{"compound": "amorphous Ga-Zn oxide (Ga:Zn = 5:1)", "system": "Ga atom (bonded to 4 O; 2.33 Å from the defect) at interstitial H (charge -1; as a hydroxyl; nearest metals Ga at 2.3 Å, Zn at 2.8 Å, Ga at 3.0 Å, Ga at 3.1 Å and Ga at 3.1 Å)", "method": "DFT (r2SCAN)", "remark": "such values missed their lab check; a learned potential made the glass; metals trap two of the electrons, and in HSE06 such forms are almost never as stable as charge +1", "⁷¹Ga quadrupolar coupling constant C_Q [MHz]": 16.9, "quadrupolar asymmetry": 0.60}
{"compound": "amorphous TiO2 with 4.1 OH per 100 Å² of surface", "system": "reaction [C2H3O2]* + Ru(tmm)(CO)3 → [C2H3O2]Ru(tmm)(CO)2* + CO (Ru(tmm)(CO)3 = tricarbonyl(trimethylenemethane)ruthenium) at a full inhibitor layer of acetic acid (bound by AcOH + OH* → C2H3O2* + H2O; 4.1 per nm²), less one molecule per cell,, 1.46 nm² supercell", "method": "r²SCAN+rVV10", "remark": "an unconfirmed saddle; one patch of a glass that a learned potential made", "d(Ru–O) of the reacting pair at the TS [Å]": 2.68, "d(Ru–C) of the reacting pair at the TS [Å]": 2.79}
{"compound": "melt-quenched amorphous InGaZnO4 (quench rate 270 K/ps)", "system": "Zn atom (bonded to 5 O; to 6 O without the defect; 3.98 Å from the defect) at interstitial H (charge -1; as H on metal; nearest metals Zn at 1.7 Å, In at 1.9 Å, Zn at 2.6 Å, Ga at 2.8 Å and Ga at 3.0 Å)", "method": "HSE06 on r²SCAN geometries", "remark": "such values missed their lab check; a learned potential made the glass; usually not the lowest form at this charge", "⁶⁷Zn quadrupole coupling constant (C_Q) [MHz]": -19.4}
{"compound": "hydroxylated (-111) surface of monoclinic ZrO2 with 4.5 bridging OH groups per nm²", "system": "O atom (in C6H18N3O3Zr; bonded to H and O; accepting an H bond from O, donating an H bond to O) of the adsorbed product of the step O-Zr(NMe2)3* + O3 → O-Zr(NMe2)2(NMeCH2-OOOH)* (earlier: Zr(NMe2)4 binds at O-H and loses NMe2 as HNMe2), 0.75 nm⁻² coverage", "method": "PBEsol ΔSCF on r²SCAN+rVV10 geometries", "remark": "not checked against measurements; the product may have lower forms; less sure, as electrons probably drifted into a level that the hole pulls down", "O 1s binding energy shift relative to O bonded to O in gas-phase O3 [eV]": -3.06}